First-principles data

| formula | case | method | remark | enthalpy minus the summed enthalpies of the isolated reactants, all at 298 K [kJ/mol] |
|---|---|---|---|---|
| reactant complex of the gas-phase ligand exchange Sc(Me-amd)Cp2 + BH3 → ScHCp2 + BH2N(C(CH3)(NCH3))(CH3) | singlet; Me-amd: N,N'-dimethylacetamidinate | PBE0-D3(BJ)//ωB97X-D3(BJ) | not checked against measurements | -105.8 |
| product complex for the gas-phase silylation reaction InF₃ + SiHCl₃ → In(SiCl₃)F₂ + HF | singlet spin state | ωB97M-V//ωB97X-D3(BJ) | not checked against measurements | -60.5 |